Computed values

vdW-DF2 gives Rh$_3$P$_3$I$_5$Br in #157 a G$_{Hill}$ of 12.59 GPa, a VRH-averaged elastic modulus E of 33.08 GPa, a C$_{11}$ of 76.53 GPa, a C$_{12}$ of 24.17 GPa, a C$_{13}$ of 11.97 GPa and a C$_{33}$ of 37.30 GPa.

DFT (PBEsol) predicts that LuSc$_3$In$_4$ in #139 has a V/N of 22.2 A^3/atom.

HSE06+D3(BJ) predicts that Mo$_3$S$_2$SeTe$_3$ in #8 (P = 6 GPa) has a calculated smallest direct gap of 1.327 eV.

HSE06 hybrid DFT gives KTl$_2$TaO$_4$ in #8 (ε$_{biax}$ = -1.5% in the (001) plane, all other strains zero) a calculated electronic band gap of 3.77 eV.

r2SCAN meta-GGA predicts that ZrNi$_6$Al in #123 (-3% equibiaxial strain in (110)) has a cell length a of 3.664 angstrom, a cell length c of 6.860 angstrom, a ρ of 8.495 g/cc, an average nearest-neighbor distance of 2.453 angstrom, a d$_{min}$(Ni–first shell) of 2.433 angstrom and a maximum distance from Ni to its first-shell neighbors of 2.667 angstrom.

GLLB-SC gives MgHgSe$_2$ in #122 (+1% [001] uniaxial strain) a calculated electronic band gap of 1.88 eV.

r2SCAN meta-GGA gives MgGe4Se5 in C2/m (remark: doubtful) an electron band mass of 0.24 m0.

SevenNet-0 (machine-learned potential) predicts that TaMoIr$_{10}$ in #12 has a V/N of 14.9 A^3/atom.

rev-vdW-DF2 gives MnRh$_2$Sn in #139 a calculated electronic band gap of 0.00 eV.

r2SCAN meta-GGA predicts that In$_5$NP$_4$ in #44 has a ρ of 5.057 g/cc, an average nearest-neighbor distance of 2.406 angstrom, a cell length a of 4.044 angstrom, a cell parameter along the b axis of 20.36 angstrom, a cell length c of 5.679 angstrom and a mean radius of the first coordination shell around the indium site of 2.437 angstrom.

DSH gives CdZnS$_2$ in #115 (+1.6% [001] uniaxial strain) a calculated electronic band gap of 2.93 eV.

DFT (PBEsol) predicts that YInAl$_2$N$_4$ in #82 has a G$_{Hill}$ of 57.74 GPa, a VRH-averaged elastic modulus E of 154.3 GPa, a C$_{11}$ of 224.1 GPa, a C$_{12}$ of 128.2 GPa and a C$_{13}$ of 139.2 GPa.